Calculated properties

PET-MAD-S 1.6 (machine-learned potential) run on ScWN3 (P2_1/m) finished: average volume per atom = 14.0 A^3/atom
r2SCAN run on Mg4NbRh5 (P4/mmm), (101) surface, 12.2 Å film finished: density of states within about 0.2 eV of the Fermi energy = 0.559 states/eV per atom
r2SCAN run on CdZn2O3(010) slab (Cc), film thickness 15.1 Å finished: surface energy γ = 1.05 J/m²
HISS run on Mg2Cd3S4Te (R3m) finished: computed lowest direct band-gap energy E_dir = 1.581 eV, direction-averaged hole mass m_h (harmonic mean) = 0.469 m_e